Calculated properties

Within r²SCAN ΔSCF, a Ga atom (neighbours O at 1.80, 1.81, 1.82 and 1.91 Å; nearest metal Ga at 2.81 Å; 2.28 Å from the defect) at an O vacancy (charge +2; the missing O was bonded to 1 In and 2 Ga; nearest metals Ga at 2.3 Å, Ga at 2.4 Å, In at 2.6 Å, Zn at 2.8 Å and Ga at 3.1 Å) in amorphous In-Ga-Zn oxide (In:Ga:Zn = 2:3:1) (remark: not checked against measurements; a learned potential made the glass; includes a lasting rearrangement of the glass; without the cell's charged background, about 0.2 eV higher per unit of positive charge) is found to have a Ga 2p chemical shift in binding energy, referenced to the average of all Ga sites in the defect-free film of 0.00 eV.
Within HSE06 on r²SCAN+rVV10 geometries, wurtzite AlN with Be on 12.5% of the cation sites and Zr on 12.5% of the cation sites (stress-free, one quasi-random Al36Be6Zr6N48 cell, lowest unconstrained path found for polarization reversal in 48 formula units) (remark: not checked against measurements) is found to have a ferroelectric switching barrier of 53.0 meV per formula unit.
Within HSE06 on r²SCAN+rVV10 geometries, Y,P:HfO<sub>2</sub>, orthorhombic Pbcn, 3.12% Y + 3.12% P on cation sites (zero external stress, random alloy modelled by one Hf<sub>30</sub>YPO<sub>64</sub> SQS) (remark: not checked against measurements) is found to have an energy of the highest filled state with respect to the polar Pca2_1 phase's, with the anions as the alignment reference of -0.36 eV and a lowest unoccupied level relative to that of the polar Pca21 phase, aligned at the anions of -0.04 eV.
Within rev-vdW-DF2, subsurface interstitial S under the Ni/Si-terminated NiSi(010) surface (axes b < a < c, 1.7 S atoms/nm², most stable site up to 2.15 Å deep) (remark: metastable, as a structure with a displaced host atom lies over 1 eV lower) is found to have a largest host-lattice atomic displacement u<sub>max</sub> of 1.11 angstrom and a strain energy in the host matrix of 3.24 eV.
the reaction CHCHO* + O* → CHCO* + OH* on Ir(100) was studied in r²SCAN+rVV10//rev-vdW-DF2 (remark: the same calculation in rev-vdW-DF2 missed its lab check; a much lower path may exist), where its ΔE‡ from the separately adsorbed reactants equals 1.71 eV.
Within rev-vdW-DF2//r²SCAN+rVV10, the etch step *RuF + *F → RuF2(g) (the Ru is an adatom, and takes F from the terrace) on F-covered RuAl(110) (1.0 F/nm² on the terrace) (in-plane supercell area: 1.00 nm2) (remark: not checked against measurements; its electronic state is in doubt; r2SCAN+rVV10's magnetism here may be an artefact; the open-shell product is less sure; the product is barely a minimum) is found to have a reaction energy of the product desorption step of 3.85 eV.
A substitutional Br impurity at the N site in GaAl<sub>7</sub>N<sub>8</sub> [Cm] (ordered alloy, Wyckoff 4b, NN: 3 Al + 1 Ga, d<sub>avg</sub> = 1.90 Å) was studied in DD-RSH-CAM, where its zero-phonon line for hole capture in charge state +1 equals 4.88 eV, its relaxation energy E<sub>rel</sub> (hole capture, initial charge +1) equals 1.18 eV, its average phonon energy ⟨ħω⟩ for hole trapping at a defect of charge +1 equals 75 meV, its Huang–Rhys factor S (lower bound, hole capture, q = +1) equals 15.8, its classical barrier for nonradiative hole capture in charge state +1 equals 2.88 eV and its peak emission energy E<sub>em</sub> for hole capture at charge +1 (if radiative) equals 3.69 eV.
La on Al's site next to a vacancy of Al in zinc-blende AlAs [F-43m] (in the lowest form on its migration path) was studied in PBEsol (remark: not checked against measurements), where its lowest principal value of the force dipole tensor at defect charge q = -3, Fermi level at the top of the valence band (positive when it dilates the crystal) equals -7.5 eV, its intermediate principal component of the defect elastic dipole in charge state -3, Fermi energy at the valence-band maximum, positive for a defect that expands the host equals 4.6 eV and its P<sub>1</sub> in the -3 charge state for E<sub>F</sub> = E<sub>v</sub> (elastic dipole principal values ordered P<sub>1</sub> ≥ P<sub>2</sub> ≥ P<sub>3</sub>, positive for dilatation of the crystal) equals 5.4 eV.
Sc/P co-doped tetragonal Hf<sub>0.5</sub>Zr<sub>0.5</sub>O<sub>2</sub> (P42/nmc) with 6.25% Sc and 6.25% P on the cation sites (zero external stress, random alloy modelled by one Hf<sub>14</sub>Zr<sub>14</sub>Sc<sub>2</sub>P<sub>2</sub>O<sub>64</sub> SQS) was studied in r²SCAN+rVV10 (remark: the tetragonal cell is distorted, and is tetragonal only on average), where its ECN of P equals 4.0, its average first-shell bond length of P equals 1.560 angstrom, its ECN of O equals 3.0 and its average first-shell bond length of O equals 2.057 angstrom.
the reaction ScI* → Sc* + I* on Sc/Si-terminated ScSi(010) (axes c < a < b) was studied in harmonic transition-state theory on RPBE//rev-vdW-DF2, where its 200 °C forward rate constant, log10(k/s⁻¹) equals 5.9, its 300 °C forward rate constant, log10(k/s⁻¹) equals 7.0, its 400 °C forward rate constant, log10(k/s⁻¹) equals 7.8 and its log10 of the reverse rate constant in s⁻¹ at 300 °C, per site at unit coverages equals 10.2.
Ca on Al's site next to interstitial H in α-Al2O3 [R-3c] (in its lowest form at each charge) was studied in HSE06 (remark: the supercell may bias an open shell's anisotropy; not checked against measurements), where its lowest principal value of the force dipole tensor at defect charge q = +1, Fermi level at the top of the valence band (positive when it dilates the crystal) equals 17.0 eV, its intermediate principal component of the defect elastic dipole in charge state +1, Fermi energy at the valence-band maximum, positive for a defect that expands the host equals 23.8 eV and its P<sub>1</sub> in the +1 charge state for E<sub>F</sub> = E<sub>v</sub> (elastic dipole principal values ordered P<sub>1</sub> ≥ P<sub>2</sub> ≥ P<sub>3</sub>, positive for dilatation of the crystal) equals 28.6 eV.
Within r2SCAN, a periodically ordered alloy containing 1 Ni_Mo per 16 Mo lattice sites in molybdenum [Im-3m] (charge-neutral Mo<sub>15</sub>Ni cell with Pm-3m symmetry) (remark: good to about 1 Å³) is found to have a volume difference from the pure host crystal per nickel atom of -4.1 Å³.
Within HSE06 on r²SCAN geometries, an O atom (bonded to 3 In and 1 Ga at 1.90 to 2.32 Å) in amorphous oxide of In and Ga in the atomic ratio 1:1 (quenched sample no. 8, free of defects) (remark: such values missed their lab check; a learned potential made the glass) is found to have a ¹⁷O quadrupolar coupling constant C_Q of -2.91 MHz.
Within RPBE on r²SCAN geometries, diffusion of interstitial In in zirconium mononitride [Fm-3m] (remark: not checked against measurements) is found to have a migration barrier in all three dimensions of 2.57 eV, a formation energy of the highest transition state for In migration, referenced to bulk In of 14.45 eV, an energy cost of the true interstitial over the most stable form, where it replaces a host atom on its site of 2.09 eV and a migration barrier for purely interstitial diffusion, without occupying a host lattice site of 0.48 eV.
gaseous InMe2(iPr) (name: isopropyldimethylindium) was studied in binary-encounter-Bethe (BEB) theory on Hartree-Fock orbitals with an ωB97M-V threshold (remark: this method missed its lab check), where its maximum total EI cross section equals 18.6 Å².
the oxygen-vacancy–hydrogen complex near the interface of a-SiO<sub>2</sub>-capped β-Ga<sub>2</sub>O<sub>3</sub>(-201) (1.0 Å on the β-Ga<sub>2</sub>O<sub>3</sub> side of interface 1) was studied in r2SCAN (remark: one site in one model; the passivant doesn't stay bonded at the defect; its depth differs with its charge; not checked against measurements), where its binding energy (positive if bound) relative to interstitial H 5.2 Å into the β-Ga2O3 (Fermi level at the CBM of β-Ga2O3) equals 1.16 eV.
B on Mg's site next to B on Mg's site in MgO [Fm-3m] (charge 0, atom: B with 3 O at 1.49 to 1.62 Å, 1 B at 1.61 Å and 3 Mg at 2.47 to 2.51 Å, part of the defect) was studied in PBEsol ΔSCF on r²SCAN geometries (remark: such values missed their lab check, which had only other elements), where its B 1s core-level binding energy shift relative to substitutional B on the Mg site in charge state +1 equals -3.03 eV.
Within r2SCAN, an In atom (bonded to 4 O; to 5 O without the defect; 2.51 Å from the defect) at an O vacancy holding one H (charge +1; as H on metal; the missing O was bonded to 4 In; nearest metals In at 2.1 Å, In at 2.3 Å, In at 2.5 Å, In at 2.6 Å and Ga at 3.3 Å) in amorphous InGaZnO_x (In/Ga/Zn molar ratio 4/1/1) (remark: not checked against measurements; a learned potential made the glass; without the cell's charged background, about 0.2 eV higher per unit of positive charge; with the core hole its sign may differ) is found to have an initial-state ΔBE(In 1s) vs. the In mean in the defect-free film of 0.71 eV and a change in the atom's initial-state In 1s binding energy on introducing the defect of 0.46 eV.
cleavage of the Si-O bond of Si(OH)<sub>2</sub>-O by HF with HCl in aqueous solution, ring Si(OH)<sub>2</sub>O(SiH<sub>2</sub>O) (cluster model of strained SiO<sub>2</sub>) (associative reaction path, 1 M etchant as a preformed complex, 3 added explicit waters) was studied in DLPNO-CCSD(T)/CBS//B3LYP-D4 plus ωB97M-V/SMD solvation (remark: this method missed its lab check; a structure keeps a stray imaginary mode), where its Gibbs free energy change for forming the intermediate adduct from the separated reactants at 25 °C equals -21.7 kJ/mol.
A substitutional F impurity at the O site next to a substitutional Sr impurity at the La site in rhombohedral perovskite lanthanum aluminum oxide (lowest formation energy configuration for each q) was studied in HSEsol (remark: rough, as the host's stress is far from linear; the supercell may bias an open shell's anisotropy; depends on the cell's size; not checked against measurements), where its lowest principal value of the force dipole tensor at defect charge q = +1, Fermi level at the top of the valence band (positive when it dilates the crystal) equals -10.5 eV, its intermediate principal component of the defect elastic dipole in charge state +1, Fermi energy at the valence-band maximum, positive for a defect that expands the host equals -0.2 eV and its P<sub>1</sub> in the +1 charge state for E<sub>F</sub> = E<sub>v</sub> (elastic dipole principal values ordered P<sub>1</sub> ≥ P<sub>2</sub> ≥ P<sub>3</sub>, positive for dilatation of the crystal) equals 15.5 eV.
an excess Co atom in non-crystalline ZrSiO<sub>4</sub> (in charge state +2, mean value across supercells) was studied in PBEsol on r²SCAN geometries (remark: not checked against measurements; a learned potential made the glass), where its migration barrier over 10 Å from the lowest-energy site equals 1.62 eV.
A surface Zn atom (bonded to 3 O, and to C of the adsorbate; 1.1 Å below the adsorbate-free surface's top heavy atom) beside intact adsorbed CO on (0001)-oriented wurtzite-phase ZnO, surface-hydroxylated to 5.6 bridging OH groups/nm² (surface coverage 0.92 nm⁻²) was studied in HSE06 ΔSCF on r²SCAN+rVV10 geometries (remark: the slab has an unscreened polarization field; the slab's own field lowers the top's lines by roughly 0.2 eV against the substrate's; its calibration, in a metal, may not carry over; a bond of the surface opens), where its Zn 2p3/2 binding energy (referenced to the vacuum level of the adsorbate-free surface, calibrated to one measured line) equals 1024.15 eV.
a shorted capacitor of polar (Pca21) Hf0.5Zr0.5O2 (001) between W(110) electrodes (8 cation planes thick, ordered alloy, bcc W strained to fit the film, abrupt single-domain model, polarization counted from cubic fluorite, with Zr in place of all the outermost cations at its top interface) was studied in RPBE on r²SCAN+rVV10 geometries (remark: not checked against measurements), where its shift in the average of the top and bottom electron barriers on switching the polarization from down to up equals 0.02 eV and its ΔE (P<sub>up</sub> state minus P<sub>down</sub> state) equals -0.02 J/m2.
The reaction O-Ta(NMe2)4* + H2O → O-Ta(NMe2)3(OH)* + HNMe2 (co-reactant's ligand exchange; following O-H* + Ta(NMe2)5 → O-Ta(NMe2)4* + HNMe2; the grafted Ta is bonded to two O of the surface) on hydroxylated monoclinic ZrO2(001), with 7.5 bridging OH per nm² (1.07 nm² cell) was studied in HSE06-D3(BJ)//r²SCAN+rVV10 (remark: not checked against measurements), where its E(pre-reaction complex) − E(surface) − E(gas-phase reactant) equals -0.64 eV, its overall reaction energy ΔE (isolated reactants → isolated products) equals -0.68 eV and its net energy change from isolated reactants to isolated products at the most favorable site examined equals -1.39 eV.
Within optB88-vdW//rev-vdW-DF2, ZrHBr3* → ZrBr3* + H* on the Al-terminated D0₂₃ ZrAl3(110) surface (remark: the same calculation in rev-vdW-DF2 missed its lab check) is found to have an energy barrier for the surface reaction from the adsorbed initial state of 0.68 eV.
subsurface interstitial C under the Si-terminated C49-TiSi2(021) surface (axes a < c < b, 1.2 C atoms/nm², most stable site up to 2.37 Å deep) was studied in rev-vdW-DF2 (remark: the real surface would probably be partly covered by its own adatoms), where its lowest of the three C normal-mode frequencies in a rigid host equals 385 cm-1, its second lowest of the three C normal-mode frequencies in a rigid host equals 679 cm-1 and its highest of three vibrational eigenfrequencies with only the C atom free to move equals 682 cm-1.
Within B3LYP-D4/C-PCM, the second intermediate in the aqueous cleavage of the Si-Si bond of Si(OH)3-SiH2SiH3 (a cluster model of silicon) by HF (3 further explicit waters, etchant at 1 mol/L, associative path; at this point: with the bond broken and a new group on the center) is found to have a Si–Si(leaving group) distance of 4.088 angstrom, a Si–F distance to the incoming group of 1.613 angstrom and an entering group–reaction centre–leaving group bond angle of 150 degrees.
A C atom (in C5H7O2; bonded to 3 H and C; one of 2 alike) of reacted acetylacetone (enol) (split into C5H7O2 (on Y) and H (on O)) on fluorinated bixbyite Y<sub>2</sub>O<sub>3</sub>(111) surface (3.1 bridging F/nm²) (surface coverage 0.52 nm⁻²) was studied in PBEsol ΔSCF on r²SCAN+rVV10 geometries (remark: its lab check passed, but had no case like this; other products may be lower), where its C 1s binding energy (referenced to the vacuum level of the adsorbate-free surface, calibrated to one measured line) equals 290.01 eV.
Within ωB97X-D3(BJ), the transition state of the gas-phase ligand exchange MoCp2Cl2 + AlH3 → MoHCpCl2 + AlH2Cp (singlet path, step 2 of 2) is found to have a r_Mo–C (bond cleaved in the reaction) of 2.78 angstrom, a Mo-C MBO (bond broken on reaction) of 0.51, a r_Al–H (bond cleaved in the reaction) of 1.74 angstrom, an Al-H MBO (bond broken on reaction) of 0.44, a Mo–H distance (bond formed in the reaction) of 1.76 angstrom and a Mayer bond index of the Mo-H bond that the reaction creates of 0.51.
Within PBEsol at r²SCAN's lattice, C on N's site next to a vacancy of N in BN [F-43m] (charge +2, Cs symmetry, local vibrational mode: the only one, mainly a stretch of B-C) (remark: may lie within the host's longitudinal optical band) is found to have a harmonic frequency of 1368 cm-1.
Within HSE06 on r²SCAN geometries, hydrogen interstitial at the Te-core 30-degree Shockley partial in zinc telluride [F-43m] (Burgers vector 1/6⟨112⟩, line direction ⟨110⟩, glide plane (111), lowest-energy core found, one defect per 17.3 Å of line) (remark: not checked against measurements) is found to have a lowest-formation-energy charge state in the dislocation core, E<sub>F</sub> at midgap of 1 e, a ground-state charge of the defect in bulk material away from the dislocation, E<sub>F</sub> at the middle of the band gap of 1 e and a (+1/-1) transition level above the bulk valence band maximum for the defect in bulk material of 1.14 eV.
Vacancy-mediated Mg diffusion in RuTi [Pm-3m] (substitutional on the Ru site, paired with V_Ru) was studied in r2SCAN (remark: not checked against measurements), where its solute–vacancy binding energy (positive = attractive) equals 0.08 eV.